Simulation summary

[HISS] Hf5CN4 (I4/mmm), neutral V_N center (site 1 of 2), supercell size: 50 atoms: density of states N(E) averaged over approximately EF ± 0.4 eV = 0.224 states/eV per atom